DFT results

compound	case	method	remark	nearest-neighbor distance from the molecule's H to surface Si [Å]	z-position of the precursor Ru relative to the top heavy atom of the undisturbed layer [Å]	Q_Bader(adsorbate) [e]
methylated amorphous SiO2 (a model of SiOCH), with 2.8 Si-CH3 and 1.4 OH per nm²	tricarbonyl(trimethylenemethane)ruthenium adsorbed on a full inhibitor layer of octylphosphonic acid (bound by OctPO3H2 + OH* → PC8H18O3* + H2O; 0.7 per nm²), 1.45 nm² cell	r²SCAN+rVV10	one patch of a glass that a learned potential made; the slab may have a lower form	2.95	-0.5	-0.01